## monoclinic Ag₆Zn₆Sn in No. 12, neutral B at an interstitial site, 26-atom simulation cell, with respect to the elemental phases
DFT (LDA) results
remark: doubtful: it includes the strain energy of another functional's geometry
energy of formation: 1.89 eV

## monoclinic In₃AsSb₂ in No. 8, neutral As on the Sb site (next to 5 In and 1 Sb), 24-atom simulation cell, with respect to the elemental phases
DFT-PBEsol results
energy of formation: 0.00 eV

## cubic BaPdP in No. 198, neutral Pd on the P site, 24-atom simulation cell, with respect to the elemental phases
DFT-HSE06 results
remark: doubtful: it includes the strain energy of another functional's geometry
energy of formation: 1.66 eV

## monoclinic ordered In₀.₅Ga₀.₅P₀.₅As₀.₅ in No. 6, neutral Ga vacancy (site 2 of 3), 24-atom simulation cell, with respect to the elemental phases
SCAN results
remark: doubtful: it includes the strain energy of another functional's geometry
energy of formation: 3.34 eV

## monoclinic YPb₂SbO₆ in No. 12, neutral Y on the Sb site, 40-atom simulation cell, with respect to the elemental phases
DFT-PBEsol results
energy of formation: -1.27 eV

## monoclinic ordered Pb₂CdSe₁.₅Te₁.₅ in No. 8, neutral Pb vacancy (site 2 of 4), 36-atom simulation cell, with respect to the elemental phases
DFT (LDA) results
remark: doubtful: it includes the strain energy of another functional's geometry
energy of formation: 1.59 eV

## tetragonal Sr₂Au in No. 140, neutral N at an interstitial site, 24-site supercell, μ_Au at the Au-rich limit
PET-OMat-S (machine-learned potential) results
energy of formation: -1.00 eV

## Pt5NiAl9 in P3m1, neutral Al vacancy (site 4 of 9), 45-atom cell, from the pure elements
DFT-r2SCAN results
energy of formation: 2.38 eV